Simulation summary

| Compound | Space group | Case | Method | Remark | Result |
|---|---|---|---|---|---|
| LiTaIrAl | F-43m | at 4 GPa | PBEsol | without LO-TO splitting | top zone-centre optical mode 469 cm-1 |
| Pt3Cu | Cmmm | - | HSE06 | - | DOS near EF (about ±0.2 eV) 0.557 states/eV per atom; average band velocity magnitude at EF 6.651 10⁵ m/s |
| Au5Pd | P4/mmm | - | PBEsol | - | lowest Γ-point phonon frequency excluding acoustic modes (imaginary reported as negative) 42.97 cm-1 |
| tetragonal CaClAt | P4/nmm | - | HSE06+D3 | - | theoretical energy band gap 3.90 eV |
| monoclinic ZnSiAsSb | Cc | - | PET-MAD-S 1.6 (machine-learned potential) | - | formation energy from the elements -0.14 eV per atom |
| tetragonal InRu2W | P4/mmm | - | vdW-DF3-opt1 | - | formation energy from the elements 0.03 eV per atom |
| hexagonal SnCrO2 | P63/mmc | ε_biax = +1.5% in the (11-20) plane | r²SCAN | - | unit-cell parameter a 3.085 Å; c 13.29 Å; theoretical density 6.229 g cm⁻³; mean nearest-neighbor separation 2.099 Å; minimum first-shell coordination distance d_min of Cr 2.021 Å; longest Cr bond length in the first coordination shell 2.042 Å |
| Zn4Sn3GeN8 | P1 | - | r²SCAN | without LO-TO splitting | top zone-centre optical mode 707 cm-1 |
| rhombohedral Ti3S3Se2Te | R3 | at a pressure of 2 GPa | vdW-DF-C09 | - | DOS near EF (about ±0.2 eV) 0.345 states/eV per atom |
| tetragonal Cd3AuCa | I4mm | - | r2SCAN+D3(BJ)-ATM | - | average volume per atom 23.5 Å^3/atom |
| hexagonal RhLaP | P-6m2 | - | PET-OMAD-S (machine-learned potential) | - | lowest Γ-point phonon frequency excluding acoustic modes (imaginary reported as negative) 94.62 cm-1 |
| CsRbK2Cd4As4 | C2/m | +1.2% uniaxial strain along [001] | PBEsol | - | average volume per atom 31.2 Å^3/atom |
| NaGaP2Se3S3 | P1 | - | PET-OMat-S+D3(BJ) (machine-learned potential) | - | incompressibility 26 GPa |
| monoclinic Bi7SbSe12 | Pm | - | rVV10 | - | incompressibility 31 GPa |
| orthorhombic RuNb3 | Immm | - | r²SCAN | - | unit-cell parameter a 3.221 Å; b lattice parameter 4.540 Å; c 9.177 Å; theoretical density 9.398 g cm⁻³; mean nearest-neighbor separation 2.778 Å |
| hexagonal LuFrTe2 | P63/mmc | - | PET-MAD-S 1.6 (machine-learned potential) | - | average volume per atom 38.8 Å^3/atom |